Simulation summary

Compound & Case & Functional & Remark & Result \\
\hline
c-Si & Cr_i migration, path: the lowest for long-range travel, charge +1 & DFT-r2SCAN & - & migration barrier Em 0.78 eV \\
gaseous MoF2(NH2)⁻ & triplet, anion of: amidodifluoromolybdenum & B2GP-PLYP-D3(BJ)//ωB97X-D3(BJ) & the singlet is spin-contaminated, so the true gap is probably about twice this; a ground state's spin is unsure; spin-contaminated & E(singlet) − E(triplet) 0.32 eV \\
amorphous InGaZnO4 & O atom (bonded to 1 In and 3 Zn; 2.80 Å from the defect) at interstitial H (charge +1; as a hydroxyl; nearest metals Ga at 2.5 Å, Zn at 2.5 Å, Zn at 2.5 Å, Zn at 2.6 Å and Ga at 3.0 Å) & HSE06 on r2SCAN geometries & such values missed their lab check; a learned potential made the glass & ¹⁷O quadrupole coupling constant (C_Q) 3.60 MHz \\
coincidence interface of Mo(110) with TiN(001) & matched at 12:10 surface cells, rotated by 26.2°, TiN strained by -1.9% and -4.1% & DFT-PBEsol & not checked against measurements; an idealized interface; the partner is strained, as a thick film wouldn't be & work of separation on the Mo side of the interface, with the Mo interfacial layer left behind 5.21 J m-2 \\